| formula | symmetry | functional | remark | excess enthalpy over a mechanical mixture of Cmmm Cu₅Au and Cmmm Cu₅Ag [meV/atom] |
|---|---|---|---|---|
| AgAuCu₁₀ | C2/m | LDA (VWN) | doubtful: it includes the strain energy of another functional's geometry | -0.549 |